Simulation summary

At the r2SCAN molecular dynamics level, the recoil ejection of N from the surface of freestanding monolayer h-BN (outermost N held by 3 N-B bonds to the surface, knocked at 25° to the outward normal with a random open azimuth, 20.71 eV recoil, single trajectory, 4.06 nm² slab cell, 0 K) shows a maximum force opposing ejection of the N atom of 8.30 eV/Å, a height of the N atom above its initial position when the force peaks of 1.33 angstrom, an outgoing angle θ<sub>out</sub> measured from the normal as the N gets clear of the surface of 33 degrees, a parallel kinetic energy E<sub>∥</sub> of N on clearing the surface of 0.64 eV, a total kinetic energy of the slab atoms at the moment the N comes clear of 3.77 eV and a displacement of the most displaced slab atom as the nitrogen atom clears the surface of 0.82 angstrom.